V5Ge3 (No. 140) by DFT-r2SCAN => incompressibility 143 GPa
Mg4CdV3F16 (No. 44) by r2SCAN+U => incompressibility 102 GPa
Ti4Zn2O (No. 227) by DFT-r2SCAN => incompressibility 151 GPa
SbP8 (No. 2) by r2SCAN+rVV10 => incompressibility 32 GPa
MgHfSi2Te6 (No. 146) by DFT-r2SCAN => incompressibility 18 GPa
wurtzite MgTe by r2SCAN+rVV10 => incompressibility 38 GPa
Hf4NbC4N (No. 44) by DFT-r2SCAN => incompressibility 265 GPa
Hf2Pd5Au (No. 123) by DFT-r2SCAN => incompressibility 186 GPa
RbBa2Pt8 (Cm) by DFT-r2SCAN => incompressibility 122 GPa
Ba6Sr4Ac2Cu3O6N6 (Immm) by DFT-PBEsol => incompressibility 76 GPa
BaTi3Sb4 (No. 69) by r2SCAN+rVV10 => incompressibility 58 GPa
NiIrGe2 (No. 31) by DFT-r2SCAN => incompressibility 170 GPa
RbNa2Th6Mg8P8N6H (No. 139) by r2SCAN+rVV10 => incompressibility 66 GPa
Mo7Se8 (No. 2) by DFT-r2SCAN => incompressibility 55 GPa
Hf10C6As5 (No. 187) by DFT-r2SCAN => incompressibility 181 GPa
Ti2Os (No. 164) by DFT-r2SCAN => incompressibility 196 GPa
Hf2TaGe2 (No. 127) by DFT-r2SCAN => incompressibility 165 GPa
Sr2Au2O7 (Imma) by DFT-r2SCAN => incompressibility 140 GPa
MgRh4ZnTe2 (P4mm) by DFT-r2SCAN => incompressibility 37 GPa
Ti5Ga2C3 (R-3m) by DFT-r2SCAN => incompressibility 163 GPa
Sc5C2O3 (No. 12) by DFT-r2SCAN => incompressibility 180 GPa
Nb2Mo2O11 (No. 12) by r2SCAN+rVV10 => incompressibility 80 GPa
HgAu2O(CO3) (No. 1) by r2SCAN+rVV10 => incompressibility 28 GPa
Ni29Al5P5 (No. 47) by DFT-r2SCAN => incompressibility 206 GPa